Computed values

Q: What does r2SCAN give for monoclinic Ni2Rh6Ga [C2/c, #15]?
A: The minimum nickel–rhodium bond distance d_min is 2.60 Å and the minimum rhodium–gallium bond distance d_min is 2.64 Å.

Task: estimate the r²SCAN+U result for tetragonal CuMg30MnO32 [P4/mmm, #123].
Answer: minimum copper–oxygen bond distance d_min 2.04 Å, minimum magnesium–oxygen bond distance d_min 2.05 Å and minimum manganese–oxygen bond distance d_min 2.14 Å

Task: estimate the r2SCAN result for monoclinic Y2Sc2Rh [C2/c, #15].
Answer: minimum scandium–rhodium bond distance d_min 2.59 Å and minimum yttrium–rhodium bond distance d_min 2.82 Å

Task: estimate the r2SCAN result for Ba2Au3Ga4Sb [P-4m2].
Answer: minimum gold–gallium bond distance d_min 2.61 Å, minimum gallium–antimony bond distance d_min 2.81 Å and minimum barium–gallium bond distance d_min 3.52 Å

Q: What does r2SCAN give for hexagonal Sr2In [P-62m, #189]?
A: The minimum strontium–indium bond distance d_min is 3.43 Å.

Q: What does r2SCAN give for tetragonal HoTiSi [P4/nmm, #129]?
A: The minimum titanium–silicon bond distance d_min is 2.70 Å and the minimum holmium–silicon bond distance d_min is 2.95 Å.

Task: estimate the r²SCAN+rVV10 result for monoclinic Sr3NI3 [C2/m, #12].
Answer: minimum strontium–nitrogen bond distance d_min 2.28 Å and minimum strontium–iodine bond distance d_min 3.32 Å

Task: estimate the r2SCAN result for tetragonal VNi14Al [P4/mmm, #123].
Answer: nearest-neighbour Ni–Ni distance 2.46 Å, minimum nickel–aluminum bond distance d_min 2.48 Å and minimum vanadium–nickel bond distance d_min 2.48 Å

Q: What does r2SCAN give for rhombohedral Eu6NpO12 [R-3, #148]?
A: The minimum neptunium–oxygen bond distance d_min is 2.07 Å and the minimum europium–oxygen bond distance d_min is 2.24 Å.

Q: What does r2SCAN give for orthorhombic Li2TlCuCl4 [Cmcm, #63]?
A: The minimum copper–chlorine bond distance d_min is 2.24 Å, the minimum lithium–chlorine bond distance d_min is 2.55 Å and the minimum thallium–chlorine bond distance d_min is 3.14 Å.

Task: estimate the r²SCAN+rVV10 result for cubic Ce3IrI3 [I4132, #214].
Answer: minimum cerium–iridium bond distance d_min 2.86 Å and minimum cerium–iodine bond distance d_min 3.28 Å

Q: What does r2SCAN give for tetragonal Sr2PdPt3As4 [P-4m2, #115]?
A: The minimum platinum–arsenic bond distance d_min is 2.51 Å, the minimum palladium–arsenic bond distance d_min is 2.59 Å and the minimum strontium–arsenic bond distance d_min is 3.34 Å.

Task: estimate the r2SCAN result for orthorhombic MoRuSi [Pnma, #62].
Answer: minimum ruthenium–silicon bond distance d_min 2.35 Å and minimum molybdenum–silicon bond distance d_min 2.62 Å

Task: estimate the r2SCAN result for orthorhombic LaRh2In5 [Immm, #71].
Answer: minimum rhodium–indium bond distance d_min 2.61 Å and minimum lanthanum–rhodium bond distance d_min 3.43 Å

Q: What does r2SCAN give for monoclinic Sc3CSF [P21/m, #11]?
A: The minimum scandium–fluorine bond distance d_min is 2.13 Å, the minimum scandium–carbon bond distance d_min is 2.23 Å and the minimum scandium–sulfur bond distance d_min is 2.63 Å.

Q: What does r2SCAN give for rhombohedral AuZn2Sn4 [R-3m, #166]?
A: The minimum gold–zinc bond distance d_min is 2.63 Å, the minimum zinc–tin bond distance d_min is 2.85 Å and the minimum gold–tin bond distance d_min is 2.87 Å.